Simulation summary

Formula	Space group	Method	Long-wavelength index of refraction	Optical permittivity ε_opt	Refractive index at 589 nm	Long-wavelength Δn	Birefringence (λ = 589 nm)	Abbe number Vd
In2NaKBr4	P2/m	r²SCAN+rVV10 shifted to the HSE06 gap	2.00	4.00	2.10	0.038	0.043	14